DFT results

formula, space group, method, result
ZnHg3S4, "P-43m, cubic", r2SCAN meta-GGA, unit-cell edge length a 5.787 Å; crystallographic density Dx 6.814 g/cm3; mean NN distance 2.429 Å
Zn5Cu3, "Cmmm, orthorhombic", MACE-MPA-0 (machine-learned potential), E_f -0.07 eV per atom
Ir2InGe, P4/mmm, HSE06 hybrid DFT, mean atomic volume 15.4 A^3/atom
MnNiRhTa, "I-4m2, tetragonal", r2SCAN meta-GGA, mean atomic volume 13.9 A^3/atom